crystal, system, method, remark, result
amorphous oxide of In and Zn in the atomic ratio 1:3, "O atom (bonded to 4 Zn; 2.66 Å from the defect) at interstitial H (charge -1; as H on metal; nearest metals Zn at 1.7 Å, In at 1.9 Å, Zn at 2.6 Å, Zn at 2.8 Å and Zn at 3.2 Å)", HSE06 on r2SCAN geometries, such values missed their lab check; a learned potential made the glass; usually not the lowest form at this charge, electric quadrupole coupling constant C_Q of the O-17 nucleus 3.38 MHz
amorphous In-Ga-Zn-O (In:Ga:Zn = 1:3:2), "O atom (bonded to 1 In, 1 Ga and 1 Zn at 1.81 to 2.11 Å) (the lower in coupling of 2 such), non-defective cell, melt-quench realization 7", LAK on r2SCAN geometries, such values missed their lab check; a learned potential made the glass, electric quadrupole coupling constant C_Q of the O-17 nucleus 4.89 MHz
amorphous InGaZnO4 cooled from the melt at 270 K/ps, "O atom (bonded to 1 In and 2 Ga; 2.62 Å from the defect) at interstitial H (charge -1; as H on metal; nearest metals Ga at 1.6 Å, Zn at 2.5 Å, Zn at 2.8 Å, Ga at 3.1 Å and Ga at 3.2 Å)", LAK on r2SCAN geometries, "such values missed their lab check; a learned potential made the glass; usually not the lowest form at this charge; the sign means little, as η is near 1", electric quadrupole coupling constant C_Q of the O-17 nucleus 5.69 MHz
amorphous In-Ga-Zn-O (In:Ga:Zn = 2:2:1), "O atom (bonded to 3 In at 2.13 to 2.29 Å), non-defective cell, melt-quench realization 8", HSE06 on r2SCAN geometries, such values missed their lab check; a learned potential made the glass, electric quadrupole coupling constant C_Q of the O-17 nucleus 4.23 MHz
amorphous In-Ga-Zn-O (In:Ga:Zn = 3:1:2), "O atom (bonded to 2 Ga and 1 Zn; to 1 In, 2 Ga and 1 Zn without the defect; 2.70 Å from the defect) at an O vacancy (charge +2; the missing O was bonded to 1 In, 1 Ga and 2 Zn; nearest metals Ga at 1.9 Å, In at 2.4 Å, Zn at 2.4 Å, Zn at 2.9 Å and Zn at 3.0 Å)", LAK on r2SCAN geometries, such values missed their lab check; a learned potential made the glass; includes a lasting rearrangement of the glass, electric quadrupole coupling constant C_Q of the O-17 nucleus 4.92 MHz
amorphous In-Ga-Zn-O (In:Ga:Zn = 1:3:6), "O atom (bonded to 1 Ga and 2 Zn; 3.09 Å from the defect) at interstitial H (charge +1; as a hydroxyl; nearest metals Zn at 2.4 Å, Ga at 2.5 Å, Zn at 2.6 Å, Zn at 2.8 Å and Zn at 2.9 Å)", r2SCAN, such values missed their lab check; a learned potential made the glass, electric quadrupole coupling constant C_Q of the O-17 nucleus 3.87 MHz; η (EFG) 0.73
amorphous oxide of In and Ga in the atomic ratio 1:1, "O atom (bonded to 1 In and 3 Ga; 2.81 Å from the defect) at interstitial H (charge -1; as H on metal; nearest metals Ga at 1.5 Å, In at 1.9 Å, In at 3.1 Å, Ga at 3.2 Å and Ga at 3.2 Å)", r2SCAN, such values missed their lab check; a learned potential made the glass; usually not the lowest form at this charge, electric quadrupole coupling constant C_Q of the O-17 nucleus -2.69 MHz; η (EFG) 0.79
amorphous In-Ga-Zn-O (In:Ga:Zn = 1:4:1), "O atom (bonded to 2 In and 1 Ga; 2.78 Å from the defect) at interstitial H (charge -1; as H on metal; nearest metals In at 1.9 Å, In at 2.0 Å, Zn at 2.8 Å, In at 2.9 Å and Ga at 3.2 Å)", r2SCAN, such values missed their lab check; a learned potential made the glass; usually not the lowest form at this charge, electric quadrupole coupling constant C_Q of the O-17 nucleus 4.97 MHz; η (EFG) 0.88
amorphous oxide of In and Ga in the atomic ratio 1:2, "O atom (bonded to 2 In and 1 Ga at 1.82 to 2.15 Å) (the lower in coupling of 2 such), non-defective cell, melt-quench realization 2", HSE06 on r2SCAN geometries, such values missed their lab check; a learned potential made the glass, electric quadrupole coupling constant C_Q of the O-17 nucleus 4.34 MHz
amorphous In-Ga-Zn-O (In:Ga:Zn = 3:2:1), "O atom (bonded to 3 In; to 3 In and 1 Zn without the defect; 3.59 Å from the defect) at interstitial H (charge -1; as a hydroxyl; nearest metals Zn at 2.3 Å, Ga at 2.5 Å, In at 2.7 Å, In at 2.7 Å and In at 2.7 Å)", LAK on r2SCAN geometries, "such values missed their lab check; a learned potential made the glass; it may ionize in a larger cell; metals trap two of the electrons, and in HSE06 such forms are almost never as stable as charge +1; includes a lasting rearrangement of the glass", electric quadrupole coupling constant C_Q of the O-17 nucleus 3.91 MHz
amorphous In-Ga-Zn-O (In:Ga:Zn = 5:1:3), "O atom (bonded to 2 In and 2 Zn; 3.31 Å from the defect) at an O vacancy holding two H (charge 0; as two H on metals; the missing O was bonded to 2 In and 1 Zn; nearest metals In at 2.1 Å, In at 2.1 Å, Zn at 2.2 Å, In at 3.2 Å and Zn at 3.2 Å)", LAK on r2SCAN geometries, "such values missed their lab check; a learned potential made the glass; the sign means little, as η is near 1", electric quadrupole coupling constant C_Q of the O-17 nucleus 2.07 MHz
amorphous In-Ga-Zn oxide (In:Ga:Zn = 4:1:1), "O atom (bonded to 1 In and 2 Ga at 1.84 to 2.22 Å), defect-free, quenched sample 2", r2SCAN, such values missed their lab check; a learned potential made the glass, electric quadrupole coupling constant C_Q of the O-17 nucleus 4.18 MHz; η (EFG) 0.80
amorphous In-Ga-Zn-O (In:Ga:Zn = 2:1:1), "O atom (bonded to 3 In; 3.85 Å from the defect) at interstitial H (charge -1; as a hydroxyl; nearest metals Zn at 2.5 Å, Zn at 2.6 Å, Ga at 2.7 Å, In at 2.8 Å and Ga at 3.0 Å)", LAK on r2SCAN geometries, "such values missed their lab check; a learned potential made the glass; the structure isn't a minimum in HSE06; metals trap two of the electrons, and in HSE06 such forms are almost never as stable as charge +1; includes a lasting rearrangement of the glass", electric quadrupole coupling constant C_Q of the O-17 nucleus 5.29 MHz
amorphous oxide of Ga and Zn in the atomic ratio 1:2, "O atom (bonded to 2 Ga and 2 Zn at 1.87 to 2.17 Å), non-defective cell, melt-quench realization 2", r2SCAN, such values missed their lab check; a learned potential made the glass, electric quadrupole coupling constant C_Q of the O-17 nucleus -2.60 MHz; η (EFG) 0.74
amorphous In-Zn oxide (In:Zn = 5:1), "O atom (bonded to 4 In; 2.91 Å from the defect) at an O vacancy holding one H (charge -1; as H on metal; the missing O was bonded to 3 In; nearest metals In at 1.9 Å, In at 2.0 Å, In at 2.4 Å, In at 2.7 Å and Zn at 4.0 Å)", r2SCAN, "such values missed their lab check; a learned potential made the glass; the structure isn't a minimum in HSE06; it may ionize in a larger cell; metals trap two of the electrons, and in HSE06 such forms are almost never as stable as charge +1; the sign means little, as η is near 1", electric quadrupole coupling constant C_Q of the O-17 nucleus 1.20 MHz; η (EFG) 0.95
amorphous In-Zn oxide (In:Zn = 1:1), "O atom (bonded to 3 In at 2.03 to 2.17 Å), defect-free, quenched sample 1", LAK on r2SCAN geometries, such values missed their lab check; a learned potential made the glass, electric quadrupole coupling constant C_Q of the O-17 nucleus 5.63 MHz
amorphous oxide of In and Ga in the atomic ratio 1:5, "O atom (bonded to 3 Ga; 2.90 Å from the defect) at an O vacancy (charge +2; the missing O was bonded to 1 In and 2 Ga; nearest metals Ga at 2.0 Å, In at 2.4 Å, Ga at 2.5 Å, Ga at 3.4 Å and Ga at 3.7 Å)", HSE06 on r2SCAN geometries, such values missed their lab check; a learned potential made the glass; the structure isn't a minimum in HSE06; includes a lasting rearrangement of the glass, electric quadrupole coupling constant C_Q of the O-17 nucleus 5.44 MHz
amorphous In-Ga-Zn-O (In:Ga:Zn = 3:1:1), "O atom (bonded to 2 In, 1 Ga and 1 Zn; 3.89 Å from the defect) at interstitial H (charge +1; as a hydroxyl; nearest metals In at 2.4 Å, In at 2.5 Å, In at 2.6 Å, Ga at 3.1 Å and In at 3.1 Å)", HSE06 on r2SCAN geometries, "such values missed their lab check; a learned potential made the glass; the sign means little, as η is near 1", electric quadrupole coupling constant C_Q of the O-17 nucleus -1.82 MHz
amorphous In-Ga-Zn oxide (In:Ga:Zn = 1:1:4), "O atom (bonded to 2 Ga and 1 Zn; 3.98 Å from the defect) at interstitial H (charge +1; as a hydroxyl; nearest metals Zn at 2.3 Å, Ga at 2.4 Å, Ga at 2.7 Å, Zn at 2.8 Å and Zn at 3.2 Å)", HSE06 on r2SCAN geometries, such values missed their lab check; a learned potential made the glass; includes a lasting rearrangement of the glass, electric quadrupole coupling constant C_Q of the O-17 nucleus 5.12 MHz
amorphous In2O3, "O atom (bonded to 4 In at 2.14 to 2.27 Å), defect-free, quenched sample 2", HSE06 on r2SCAN geometries, such values missed their lab check; a learned potential made the glass, electric quadrupole coupling constant C_Q of the O-17 nucleus -2.30 MHz
Ga2O3 in the amorphous phase, "O atom (bonded to 3 Ga at 1.82 to 1.85 Å), non-defective cell, melt-quench realization 1", LAK on r2SCAN geometries, such values missed their lab check; a learned potential made the glass, electric quadrupole coupling constant C_Q of the O-17 nucleus 5.70 MHz
amorphous Ga-Zn oxide (Ga:Zn = 1:5), "O atom (bonded to 1 Ga and 2 Zn; 3.53 Å from the defect) at an O vacancy (charge +2; the missing O was bonded to 1 Ga and 3 Zn; nearest metals Zn at 2.1 Å, Zn at 2.2 Å, Zn at 2.3 Å, Ga at 2.4 Å and Zn at 3.5 Å)", r2SCAN, such values missed their lab check; a learned potential made the glass; includes a lasting rearrangement of the glass, electric quadrupole coupling constant C_Q of the O-17 nucleus 4.31 MHz; η (EFG) 0.79
amorphous oxide of In and Ga in the atomic ratio 2:1, "O atom (bonded to 3 In at 2.00 to 2.10 Å), non-defective cell, melt-quench realization 2", r2SCAN with semicore states, such values missed their lab check; a learned potential made the glass, electric quadrupole coupling constant C_Q of the O-17 nucleus 5.53 MHz
amorphous In-Ga-Zn-O (In:Ga:Zn = 2:3:1), "O atom (of a hydroxyl; neighbours In at 2.15 Å (which has 6 O), In at 2.24 Å (6 O), In at 2.39 Å (5 O); H at 0.981 Å; 0.98 Å from the defect) at interstitial H (charge +1; as a hydroxyl; nearest metals Ga at 2.6 Å, In at 2.6 Å, Ga at 2.7 Å, In at 2.8 Å and In at 3.0 Å)", HSE06 on r2SCAN geometries, such values missed their lab check; a learned potential made the glass, electric quadrupole coupling constant C_Q of the O-17 nucleus -5.39 MHz; η (EFG) 0.05